Ag13Te [Cmcm]
functional: r2SCAN+rVV10
elastic shear modulus: 24 GPa
Young's modulus of elasticity: 66 GPa

Ti6Al6Mg11O32 [C2/m]
functional: HSE06 (on a learned potential's structures, which DFT didn't relax again where its forces were small, with any size correction from that potential's own relaxations, and in HSE06's lattice)
remark: here with no correction for the supercell's size
HSE06-calculated migration energy E_m of Cu_i along the easiest route: 3.19 eV

Ta2CaO6 [P-31m]
functional: the study of doping limits (r2SCAN, against HSE06's band edges)
p-type dopability limit above the valence band edge: 1.80 eV
n-type doping limit (E_CBM − E_F): 0.46 eV

In3AsSe3 [Pmm2]
functional: r2SCAN+rVV10
ρ: 5.33 g/cm3
energy above the convex hull of competing phases: 19 meV atom⁻¹
atomisation energy per atom: 3.29 eV per atom

Al7Ag15GdLiB8O32 [P1]
functional: r²SCAN
remark: the magnetic order is undecided
maximum local moment m_max: 6.82 μ_B
saturation magnetic polarisation J_s: 0.12 T
energetic preference for ferromagnetism over the lowest-lying alternative ordering: 0.0 meV per magnetic atom

WTaNa5Se8 [P-4], (2 0 1)-oriented surface
functional: r2SCAN+rVV10
remark: perhaps lowered by a distortion
surface energy: 0.34 J m-2

TiK2GeO5 [P4/nmm]
functional: r²SCAN
elastic shear modulus: 41 GPa
Young's modulus of elasticity: 105 GPa

NiZrGe [P-62m]
functional: r²SCAN
ρ: 7.91 g/cm3
energy above the convex hull of competing phases: 98 meV atom⁻¹
atomisation energy per atom: 5.50 eV per atom
DOS at the Fermi level: 0.51 per eV per atom

Nb14CrO15 [Pmmm]
functional: r²SCAN
net magnetic moment μ: 0.00 μB per atom

CsLiBa2La4NF15 [Cmmm]
functional: r2SCAN+rVV10
average volume per atom: 16.0 Å³ per atom

Ga2Pt5Si8 [I4/m]
functional: r²SCAN
average volume per atom: 16.1 Å³ per atom

InZr2B3 [P-3m1]
functional: r²SCAN
net magnetic moment μ: 0.00 μB per atom